Simulation summary

r2SCAN+rVV10 run on amorphous HfO2 film surface with an areal OH density of 6.7/nm², reaction Hf(NMe2)4 → HfC8H24N4(H)* (in which the surface's O-H bond parts, with what it took from the surface in brackets; Hf(NMe2)4 = tetrakis(dimethylamido)hafnium) at a full inhibitor layer of imidazole (bound by imidazole + OH* → C3H3N2* + H2O; 3.3 per nm²), in-plane cell area 1.19 nm² (remark: not checked against measurements; one patch of a glass that a learned potential made) finished: reaction energy from the separated reactants to the adsorbed products = -1.92 eV
HSE06-D3(BJ)//r2SCAN+rVV10 run on amorphous SiO2 film surface with an areal OH density of 4.1/nm², reaction C4H7O2* + H2 → nPrCOOH + H* at a full inhibitor layer of butanoic acid (bound by nPrCOOH + OH* → C4H7O2* + H2O; 3.4 per nm²), in-plane cell area 1.45 nm² (remark: r2SCAN+rVV10 missed its lab check on layers' densities and losses; a lower path may exist; one patch of a glass that a learned potential made; the saddle covers only part of the step; the slab has a lower form) finished: ΔE‡ (from the adsorbed state) = 1.51 eV, saddle-point energy relative to the isolated reactants = 1.39 eV
transition-state theory on r2SCAN+rVV10 run on bare TiN(100) slab, reaction [C2H6N]* + Ru(acac)2(CO)2 → [C2H6N]Ru(acac)2(CO)* + CO (Ru(acac)2(CO)2 = bis(acetylacetonato)dicarbonylruthenium) at a full inhibitor layer of bis(dimethylamino)dimethylsilane (bound by SiMe2(NMe2)2 → SiC4H12N* + C2H6N*; 1.1 per nm²), 10 Pa gas pressure, 1.78 nm² cell (remark: not checked against measurements; a structure isn't fully relaxed; from a constrained structure, not a true saddle; the true top may be higher; with estimated vibrations) finished: Arrhenius activation energy Ea with the adsorbed state as initial state, T = 250 °C = 2.38 eV, log10 of the forward prefactor in s⁻¹ at 250 °C, with the adsorbed state as the initial state = 13.1, log10[k(250 °C)/s⁻¹] for the adsorbed precursor state reacting = -9.8, log10 of the reaction probability per impingement at T = 250 °C = -20.6